triclinic BaV$_3$(BO$_3$)$_4$ (No. 1); PBEsol+U (remark: signs depend on the cell's orientation); piezoelectric stress coefficient (e31) 0.03 C/m²; piezoelectric stress coefficient (e32) -0.30 C/m²; piezoelectric stress coefficient (e33) -0.83 C/m²; piezoelectric stress coefficient (e34) 0.43 C/m²; piezoelectric stress coefficient (e35) -0.29 C/m²; piezoelectric stress coefficient (e36) -0.16 C/m²
AlCr2VO6 (R3); r2SCAN+U and HSE06 (remark: signs depend on the cell's orientation); piezoelectric stress coefficient (e11) 0.23 C/m²; piezoelectric stress coefficient (e14) 0.04 C/m²; piezoelectric stress coefficient (e15) 0.07 C/m²; piezoelectric stress coefficient (e22) -0.12 C/m²; piezoelectric stress coefficient (e31) -0.45 C/m²; piezoelectric stress coefficient (e33) -0.17 C/m²
tetragonal HgCdS$_2$ (No. 122); r2SCAN+rVV10 and r2SCAN (remark: signs depend on the cell's orientation); piezoelectric stress coefficient (e14) 0.50 C/m²; piezoelectric stress coefficient (e36) 0.55 C/m²
orthorhombic Cu$_3$NbTe$_2$Se$_2$ (No. 35); r2SCAN+rVV10 and r2SCAN (remark: signs depend on the cell's orientation); piezoelectric stress coefficient (e15) 0.10 C/m²; piezoelectric stress coefficient (e24) -0.13 C/m²; piezoelectric stress coefficient (e31) 0.01 C/m²; piezoelectric stress coefficient (e32) -0.17 C/m²; piezoelectric stress coefficient (e33) -0.02 C/m²
triclinic ZrTi$_2$O$_6$ (No. 1); DFT-r2SCAN (remark: signs depend on the cell's orientation); piezoelectric stress coefficient (e21) 0.00 C/m²; piezoelectric stress coefficient (e22) 0.14 C/m²; piezoelectric stress coefficient (e23) 0.02 C/m²; piezoelectric stress coefficient (e24) 0.00 C/m²; piezoelectric stress coefficient (e25) 0.28 C/m²; piezoelectric stress coefficient (e26) -0.21 C/m²
triclinic PdSi$_3$P$_2$ (No. 1); DFT-r2SCAN (remark: signs depend on the cell's orientation); piezoelectric stress coefficient (e11) 0.06 C/m²; piezoelectric stress coefficient (e12) 0.02 C/m²; piezoelectric stress coefficient (e13) 0.01 C/m²; piezoelectric stress coefficient (e14) -0.05 C/m²; piezoelectric stress coefficient (e15) 0.05 C/m²; piezoelectric stress coefficient (e16) -0.19 C/m²
monoclinic Ca$_2$Al$_2$SiO$_7$ (No. 4); DFT-r2SCAN (remark: signs depend on the cell's orientation); piezoelectric stress coefficient (e14) -0.07 C/m²; piezoelectric stress coefficient (e16) 0.05 C/m²; piezoelectric stress coefficient (e21) -0.10 C/m²; piezoelectric stress coefficient (e22) -0.08 C/m²; piezoelectric stress coefficient (e23) -0.03 C/m²; piezoelectric stress coefficient (e25) 0.16 C/m²
triclinic GeTeSe (No. 1); r2SCAN+rVV10 and r2SCAN (remark: signs depend on the cell's orientation); piezoelectric stress coefficient (e11) -0.12 C/m²; piezoelectric stress coefficient (e12) 0.11 C/m²; piezoelectric stress coefficient (e13) 0.13 C/m²; piezoelectric stress coefficient (e14) -0.05 C/m²; piezoelectric stress coefficient (e15) -0.06 C/m²; piezoelectric stress coefficient (e16) -0.16 C/m²
monoclinic LaHfF$_7$ (No. 4); DFT-r2SCAN (remark: signs depend on the cell's orientation); piezoelectric stress coefficient (e34) -0.01 C/m²; piezoelectric stress coefficient (e36) -0.04 C/m²
triclinic BaNb$_2$F$_{12}$ (No. 1); DFT-r2SCAN (remark: signs depend on the cell's orientation); piezoelectric stress coefficient (e31) -0.01 C/m²; piezoelectric stress coefficient (e32) 0.05 C/m²; piezoelectric stress coefficient (e33) -0.38 C/m²; piezoelectric stress coefficient (e34) -0.19 C/m²; piezoelectric stress coefficient (e35) -0.07 C/m²; piezoelectric stress coefficient (e36) -0.03 C/m²
tetragonal BaSi$_2$P$_2$ (No. 105); DFT-r2SCAN (remark: signs depend on the cell's orientation); piezoelectric stress coefficient (e15) -0.05 C/m²; piezoelectric stress coefficient (e31) -0.01 C/m²; piezoelectric stress coefficient (e33) -0.03 C/m²
monoclinic Sn$_2$P$_2$S$_6$ (No. 7); DFT-r2SCAN (remark: signs depend on the cell's orientation); piezoelectric stress coefficient (e11) -0.93 C/m²; piezoelectric stress coefficient (e12) -0.79 C/m²; piezoelectric stress coefficient (e13) -0.53 C/m²; piezoelectric stress coefficient (e15) 0.72 C/m²; piezoelectric stress coefficient (e24) 0.35 C/m²; piezoelectric stress coefficient (e26) -0.40 C/m²